With r²SCAN, we obtain for interstitial N in beta-Si3N4 (P63/m) (charge +1, on the N site with 3 Si at 1.73 Å) (remark: such values missed their lab check) an initial-state E_B(defective) − E_B(pristine) for N 1s, averaged over 2 atoms 2.9 Å from the defect center of 0.79 eV, an initial-state ΔE_B(N 1s), defective minus perfect crystal, for a single atom 3.3 Å from the defect centre (lower signed value of 2 site types there) of 0.12 eV, a N 1s BE shift vs. defect-free bulk in the initial-state approximation (single atom 3.3 Å from the defect centre, higher-valued of 2 environments at this distance) of 0.84 eV and an initial-state E_B(defective) − E_B(pristine) for N 1s, averaged over 2 atoms 3.6 Å from the defect center of 0.85 eV. With r²SCAN, we obtain for interstitial Ir in wurtzite GaN (P63mc) (charge +1) (remark: such values missed their lab check) an initial-state N 1s core-level binding energy shift relative to the pristine crystal for an atom 1.8 Å from the defect center of 1.01 eV, an initial-state E_B(defective) − E_B(pristine) for N 1s, averaged over 2 atoms 2.2 Å from the defect center of 0.93 eV, an initial-state E_B(defective) − E_B(pristine) for N 1s, averaged over 2 atoms 3.0 Å from the defect center of 0.28 eV, an initial-state ΔE_B(N 1s), defective minus perfect crystal, for a single atom 3.4 Å from the defect centre (lower signed value of 2 site types there) of 0.26 eV, a N 1s BE(defective) − BE(pristine), initial state only, 2-atom mean for the higher-valued of 2 kinds of site at 3.4 Å from the defect centre of 0.53 eV and an initial-state E_B(defective) − E_B(pristine) for N 1s, averaged over 2 atoms 3.6 Å from the defect center of 0.57 eV. Calculations on sulfur incorporated on the nitrogen sublattice in wurtzite aluminum nitride (defect charge of +1) with r²SCAN (remark: such values missed their lab check) yield an initial-state E_B(defective) − E_B(pristine) for N 1s, averaged over 3 atoms 3.1 Å from the defect center of 0.45 eV, an initial-state E_B(defective) − E_B(pristine) for N 1s, averaged over 8 atoms 3.2 Å from the defect center of 0.55 eV and an initial-state N 1s core-level binding energy shift relative to the pristine crystal for an atom 4.9 Å from the defect center of 0.69 eV. Calculations on the nitrogen–oxygen complex (N_O–O_N) in sinoite (disilicon dinitride oxide) (defect charge of -2) with r²SCAN (remark: such values missed their lab check) yield an initial-state chemical shift of the nitrogen 1s binding energy, referenced to the perfect host, for the atom with the 3rd highest value among 3 distinct kinds located 3.1 Å from the centre of the defect of -1.86 eV, an initial-state N 1s core-level shift (ΔBE) from pristine bulk for one atom in the shell 3.1 Å from the defect center, ranked 2nd of the shell's 3 site classes by decreasing value of -1.74 eV, an initial-state N 1s core-level binding-energy shift relative to the perfect crystal (single atom 3.1 Å from the defect center, highest value among 3 inequivalent sites at that distance) of -1.39 eV, an initial-state N 1s core-level binding energy shift relative to the pristine crystal for an atom 3.4 Å from the defect center of -1.44 eV and an initial-state N 1s core-level binding energy shift relative to the pristine crystal for an atom 4.3 Å from the defect center of -1.78 eV. Calculations on an interstitial hydrogen atom in boron nitride (F-43m) (defect charge of -1) with r²SCAN (remark: such values missed their lab check) yield an initial-state N 1s core-level binding energy shift relative to the pristine crystal, averaged over 3 atoms at 1.9 Å from the defect center (lower value of 2 inequivalent site types at that distance) of -0.98 eV, a N 1s BE(defective) − BE(pristine), initial state only, 3-atom mean for the higher-valued of 2 kinds of site at 1.9 Å from the defect centre of -0.67 eV and an initial-state N 1s core-level binding energy shift relative to the pristine crystal for an atom 3.2 Å from the defect center of -1.94 eV.